At the r²SCAN level, Te substituting for I (TeI) in a sheet of ClI₂Rh (on 1 of 16 sublattice sites) (remark: doubtful) shows a VBM depth below vacuum of 6.0 eV.
At the GGA-PBEsol level, the rhombohedral perovskite AlO₃Pr (112̄0) surface (film thickness 5.3 Å) shows a VBM depth below vacuum of 3.4 eV.